DFT results

Formula & Symmetry & Functional & Result \\
\hline
Ca3AlN3 & P4/mmm & r2SCAN & volume 16 Å³/atom \\
Zr5O2N4I4 & Pmm2 & r²SCAN+rVV10 & volume 21 Å³/atom \\
Ca3 P1 S3 Sc1 & P4/mmm, No. 123 & r2SCAN & volume 22 Å³/atom \\
NaHg6InSi4O4F24 & C2 & HSEsol & magnetic moment per atom 0.0 μ_B/atom \\